When a WTiO4(110) slab (I41md) (film thickness 9.5 Å) is calculated with HSE06, the work function is 4.71 eV.
We ran r2SCAN on a ZrTaC(110) slab (C2/m) (film thickness 9.1 Å) and found that its work function is 2.91 eV.
We ran EV93 on a (110)-oriented film of CaMgY2 (thickness ≈ 8 Å, indices referred to the ordered cell, Sr substituted for the outermost Ca) and found that its work function is 2.58 eV.
When a MnPd4Cu4(100) slab (I4/mmm) (film thickness 7.9 Å) is calculated with HSE06, the work function is 4.60 eV.